When Ba8O6Sn in Amm2 is calculated with r²SCAN, the formation energy from the elements is -2.2 eV/atom.